Computed values

formula & system & functional & remark & reaction barrier referenced to the separately adsorbed reactants [eV] \\
\hline
reaction Ru(dmpd)* + O* → Ru(CH3C(CH2)CC(CH2)CH3)* + OH* on Ru(10-11) & dmpd: 2,4-dimethylpentadienyl & r2SCAN+rVV10//rev-vdW-DF2 & the same calculation in rev-vdW-DF2 missed its lab check & 1.77 \\